QSGW with the vertex gives hexagonal sodium antimonide a band gap by QSGW with the vertex of 1.59 eV and a least direct gap by QSGW with the vertex of 1.59 eV. In the lab, it shows a band gap of 1.1 eV (hexagonal, n-type photocathode) and a band gap of 1.1 eV (hexagonal, Na3As type, n-type).
QSGW with the vertex gives CaBeSiO4 (I-4) a band gap by QSGW with the vertex of 9.44 eV and a least direct gap by QSGW with the vertex of 9.63 eV.